Task: estimate the r²SCAN with half a core hole result for an O atom (neighbours Ga at 1.84 Å (which has 4 O), Ga at 1.91 Å (4 O), Ga at 1.96 Å (4 O)) in melt-quenched amorphous InGaZnO₄ (quench rate 270 K/ps) (defect-free, quenched sample 3, 1 eV broadening, energy scale calibrated to ZnO's measured peak) (remark: such values missed their lab check; a learned potential made the glass).
Answer: O K-edge absorption onset at a cross section of 0.25 Mb 532.93 eV, center of mass of the O K-edge XAS spectrum between 528 and 548 eV 539.09 eV and photon energy hν of the single maximum in the O K-edge photoabsorption cross-section 535.8 eV